Computed values

With r2SCAN+rVV10, we obtain for La4Rh3 [I-43d] an E_f of -0.7 eV per atom.
Calculations on AgUO2(BO3) [Pbcm] with r²SCAN yield a calculated density of 6.72 g/cm³, an energy above the lowest-energy combination of other phases of -30 meV per atom and an atomisation energy per atom of 6.08 eV per atom.